Calculated properties

Li2SnF6 (P42/mnm), (001) surface, 4.6 Å film by HSE06 -> mean distance to the nearest neighbour 1.930 Å, distance between the film's outermost nuclei 2.814 Å, shortest distance between two atoms 1.890 Å
LaY3Ag2 (P4/mmm), (110) surface, 7.6 Å film by r2SCAN -> mean distance to the nearest neighbour 3.117 Å, distance between the film's outermost nuclei 5.203 Å, shortest distance between two atoms 3.021 Å
CaSe2O5 (C2/c, #15), (001) surface plane, 8.0 Å film by HSE06 -> mean distance to the nearest neighbour 1.750 Å, distance between the film's outermost nuclei 7.095 Å, shortest distance between two atoms 1.638 Å
HgAg2GeSSe3 (Cm, #8), (010) surface plane, 4.1 Å film by HSE06 -> mean distance to the nearest neighbour 2.335 Å, distance between the film's outermost nuclei 4.182 Å, shortest distance between two atoms 2.258 Å
CuSc4Mg3 (P4/mmm, #123), (110) surface plane, 11.5 Å film by r2SCAN -> mean distance to the nearest neighbour 2.940 Å, distance between the film's outermost nuclei 9.370 Å, shortest distance between two atoms 2.618 Å
NbTa2TiC4 (P4/mmm, #123), (110) surface plane, 8.8 Å film by r2SCAN -> mean distance to the nearest neighbour 2.117 Å, distance between the film's outermost nuclei 6.771 Å, shortest distance between two atoms 2.033 Å
chalcopyrite ZnSnN2 (I-42d), (110) surface, 10.0 Å film by HSE06 -> mean distance to the nearest neighbour 2.005 Å, distance between the film's outermost nuclei 8.573 Å, shortest distance between two atoms 1.908 Å
Pd3S2 (R32, #155), (10-11) surface plane, 17.5 Å film by r2SCAN -> mean distance to the nearest neighbour 2.408 Å, distance between the film's outermost nuclei 15.36 Å, shortest distance between two atoms 2.360 Å